Calculated properties

Au$_{2}$Ba$_{2}$LuScTe$_{6}$ (C2/m)
functional: SevenNet-l3i5 (machine-learned potential)
formation energy: -1.2 eV per atom

Ta$_{2}$Se (tantalum selenide) (P4/nmm), 2D form, layer number N = 1
functional: rMS-RPBEl
remark: doubtful: it includes the strain energy of another functional's geometry
formation energy: -0.4 eV per atom